Computed values

Hf2Zr2TiN5 in R-3m, Ta substituting for Zr, 16.7% Ta by DFT (PBEsol) → density of states within about 0.4 eV of the Fermi level 0.350 states/eV per atom
PtS2 (platinum sulfide) in P-3m1, trigonal, freestanding sheet, number of layers: 1 by r²SCAN+rVV10 → cleavage energy 0.35 J/m2